Pt2CuAl [No. 123], Cd substitutional on Cu (CdCu), substitution level 1/8 by DFT (r2SCAN) -> cell length a 3.982 angstrom, cell parameter along the c axis 3.532 angstrom, ⟨d_NN⟩ (dopant site, 12-fold coordination) 2.781 angstrom, relative change in mean atomic volume 1.825 %
Fe6Ga2B [No. 189] by hybrid DFT (HSE06) -> theoretical band-gap energy 0.0 eV
Sc2SeS [No. 194], neutral S vacancy (VS), relative to the pure elements, supercell of 32 atoms by DFT (r2SCAN) -> E_f 5.0 eV
In2Te, (110) film, about 12 Å thick by DFT (r2SCAN) -> density of electronic states g(E) within roughly 0.2 eV on either side of the Fermi level 0.312 states/eV per atom